Formula & Case & Method & Remark & Core-level Cu 2p3/2 binding energy (from the Fermi level, calibrated to one measured line) [eV] & Core-level Cu 2p3/2 binding-energy shift (relative to the substrate's own line) [eV] \\
\hline
pristine copper (100) substrate & surface Cu atom (bonded to 8 Cu, and to F of the adsorbate; 0.1 Å above the adsorbate-free surface's top heavy atom; one of 6 alike) beside reacted SF6 (split into F3S (with no bond to the surface) and 3 × F (on Cu)), coverage 0.99 per nm² & RPBE ΔSCF on r²SCAN+rVV10 geometries & its lab check passed, but had no case like this; other products may be lower & 932.21 & -0.60 \\